Simulation summary

1. monoclinic In2Ga2AlAs5 in Cm, monoclinic: PBEsol (remark: doubtful: the gap is so narrow that the bands may be inverted) orientationally averaged effective hole mass (harmonic average) 0.051 mₑ
2. γ-TiAl: MACE-MPA-0 (machine-learned potential) average volume per atom 16.1 Å³ per atom
3. AlSb, neutral Sb vacancy in a sheet, 36-atom cell: PBEsol (remark: doubtful) work function Φ 4.10 eV
4. orthorhombic CsCNS in Pnma, orthorhombic: r2SCAN calculated smallest valence-to-conduction band gap at the same k-point 4.756 eV
5. orthorhombic TaNb3As2P2 in Pmm2, orthorhombic, S atom occupying a P lattice site (next to 6 Nb), 25% S substitution: LDA density of states within about 0.4 eV of the Fermi energy 0.319 states/eV per atom
6. SnSiO4 in P-421m, (100) surface, 9.1 Å film: PBE0@PBE valence band maximum below the vacuum level 9.10 eV
7. PtAu4 in R-3m, Zn substituting for Pt, 1 in 7: PBEsol a-axis length 2.850 Å, lattice constant c 35.22 Å, ⟨d_NN⟩ (dopant site, 12-fold coordination) 2.820 Å, ΔV/V (per-atom volumes) -0.089 %
8. BeTe in F-43m, (110) surface, 9.9 Å film: PBEsol electron affinity χ 3.85 eV
9. trigonal Sr3HfTi2O9 in P-3m1, trigonal: PBE calculated energy gap 2.19 eV
10. rhombohedral BiScSe2Te in R3m, rhombohedral: optB88-vdW average volume per atom 29.2 Å³ per atom
11. tetragonal Ru2PtNi in P4mm, tetragonal, (110) slab, film thickness 7.6 Å: r2SCAN density of states within about 0.2 eV of the Fermi energy 1.283 states/eV per atom
12. gamma-InSe in R3m, S substituting for Se (site 1 of 2), 1 in 14: PET-OMat-S+D3(BJ) (machine-learned potential) substitution energy -0.21 eV
13. rutile GeO2 in P42/mnm, (100) surface, 8.9 Å film: PBEsol average nearest-neighbor distance ⟨d_NN⟩ 1.855 Å, film thickness t from the outermost nuclear positions 8.593 Å, shortest interatomic distance 1.823 Å
14. 15R-SiC, N atom occupying a C lattice site (site 2 of 5), substitution level 1/20: PBEsol a-axis length 3.077 Å, lattice constant c 37.67 Å, ⟨d_NN⟩ (dopant site, 4-fold coordination) 1.918 Å, ΔV/V (per-atom volumes) -0.507 %
15. V2Al5 in P4/mbm, (100) surface, 9.0 Å film: PBE work function Φ 3.88 eV
16. hexagonal Sc2Pb in P63/mmc, hexagonal, (10-10) slab, film thickness 4.4 Å: PBE average nearest-neighbor distance ⟨d_NN⟩ 3.028 Å, film thickness t from the outermost nuclear positions 3.057 Å, shortest interatomic distance 2.979 Å
17. monoclinic NbO2 in C2/m, monoclinic: PBE density of states within about 0.4 eV of the Fermi energy 0.309 states/eV per atom
18. triclinic BaFe2P2O8 in P-1, triclinic, (100) slab, film thickness 12.1 Å: PBE valence band maximum below the vacuum level 4.58 eV
19. monoclinic Pb7S6Se in C2/m, monoclinic: r2SCAN+rVV10 (remark: doubtful) orientationally averaged effective hole mass (harmonic average) 0.136 mₑ
20. orthorhombic Ga8PAs6Sb in Pmm2, orthorhombic: HSE06@PBE calculated maximum bandgap in the neighbourhood of the Fermi energy 1.078 eV, calculated E_gap (HOMO-LUMO) 1.078 eV
21. vacancy-ordered double perovskite Rb2SnBr6: HSE06@PBE calculated smallest valence-to-conduction band gap at the same k-point 2.294 eV
22. monoclinic TlBiSSe in C2/m, monoclinic, (100) slab, film thickness 22.6 Å: SevenNet-l3i5 (machine-learned potential) surface energy σ 0.12 J/m^2
23. orthorhombic NiGe, (010) slab, film thickness 6.9 Å: PBE density of states within about 0.4 eV of the Fermi energy 0.520 states/eV per atom
24. rhombohedral KYF4 in R-3m, rhombohedral, (11-20) slab, film thickness 4.0 Å: HSE06@PBE calculated energy gap 8.61 eV